Calculated properties

r2SCAN run on Mn1 Mo6 V5 (Immm) finished: mean atomic volume = 14.1 A^3/atom
r2SCAN run on Nb1 Rh3 Sn2 (Imma) finished: mean atoms-in-molecules (AIM) charge on Nb = 1.04 e, mean atoms-in-molecules (AIM) charge on Rh = -0.76 e, mean atoms-in-molecules (AIM) charge on Sn = 0.62 e
r2SCAN run on Ga7 Ir2 Y3 (Cmmm) finished: electronic density of states at the Fermi level N(EF) = 0.43 per eV per atom
r2SCAN run on TbAgAs2 (Pnma) finished: σ_abs/V for a small spherical nanoparticle in water at λ = 400–700 nm = 13 μm²/μm³, σ_abs/V for a small spherical nanoparticle in water at λ = 700–1350 nm = 3.6 μm²/μm³
r2SCAN+rVV10 run on RbLiTiTe3 (P21/m) finished: mean atoms-in-molecules (AIM) charge on Rb = 0.79 e, mean atoms-in-molecules (AIM) charge on Li = 0.86 e, mean atoms-in-molecules (AIM) charge on Ti = 1.55 e, mean atoms-in-molecules (AIM) charge on Te = -1.07 e
r2SCAN run on Ni16 Si7 Zr6 (Fm-3m) finished: imaginary dielectric function ε2 (interband only) at 3 eV = 15, imaginary dielectric function ε2 (interband only) at 5 eV = 7.6
r2SCAN run on Gd1 Na1 P2 S6 (P-1) finished: net magnetization = 0.35 T
r2SCAN run on Co4 Ge6 Y1 (I-42m) finished: electronic density of states at the Fermi level N(EF) = 0.40 per eV per atom
r2SCAN run on LaPd2Au4 (I4/mmm) finished: DOS at the Fermi level (SOC included) = 0.39 per eV per atom
r2SCAN run on Ca1 Ge3 Rh1 (I4mm) finished: E_f = -0.56 eV per atom
r2SCAN run on TiCo6Al5 (Cmmm) finished: electronic density of states at the Fermi level N(EF) = 0.25 per eV per atom
r2SCAN run on O1 Pt1 Zr6 (P-1) (remark: metallic, and in good metals electrons carry most of the heat) finished: bulk-to-shear modulus ratio = 2.32, longitudinal wave velocity = 4.71 km s⁻¹, transverse sound velocity = 2.46 km s⁻¹, Debye sound velocity vD = 2.76 km s⁻¹, θD = 305 K, glass limit of κ_lat = 0.74 W m⁻¹ K⁻¹